Computed values

Calculations on Mg6Ga5N in R-3c with r2SCAN yield a reflectance (450 nm) of 60 %, a reflectance (550 nm) of 58 %, a reflectance (633 nm) of 56 % and a reflectance (650 nm) of 56 %. Calculations on tetragonal Pt₃AuZn₂ in #123 with r2SCAN yield a mean Bader basin volume (Pt) of 17.7 Å³, a mean Bader basin volume (Au) of 16.6 Å³ and a mean Bader basin volume (Zn) of 9.9 Å³. With r2SCAN, we obtain for orthorhombic ScTiGe₄ in #38 a permittivity at 633 nm (ε1) of 4.5 and a permittivity at 633 nm (ε2) of 25. With r2SCAN, we obtain for orthorhombic La₄CuSi₃ in #25 a mean Bader basin volume (La) of 26.2 Å³, a mean Bader basin volume (Cu) of 23.0 Å³ and a mean Bader basin volume (Si) of 26.8 Å³. Calculations on cubic Cs₂WBr₆ in #225 with r2SCAN+U+rVV10 yield a largest spin moment within a sphere of 1.41 μB. Calculations on monoclinic BiIn₂SnSe₄ in #10 with r2SCAN+rVV10 yield a wavelength (dip in reflectance) of 410 nm and a reflectance (dip in reflectance) of 51 %. Calculations on monoclinic SrAs₂S₄ in #9 with r2SCAN+rVV10 yield an electron density of states mass of 3.1 m_e, an effective density of conduction states at 300 K of 1.4e+20 per cm³, a distance to the next conduction band of 0.22 eV, a hole mass of 1.1 m_e, a hole density of states mass of 2.7 m_e and an effective density of valence states at 300 K of 1.1e+20 per cm³. With r2SCAN, we obtain for orthorhombic VCo₅ in #65 an interband ε2 (3 eV) of 29 and an interband ε2 (5 eV) of 5.3.